DFT results

TM run on Ti₅S₄Se₆ (Cm), Cm order with 50% unlike pairs (remark: doubtful: it includes the strain energy of another functional's geometry) finished: total energy with respect to the C2/m configuration with 53% unlike-atom pairs = 0.648 meV atom⁻¹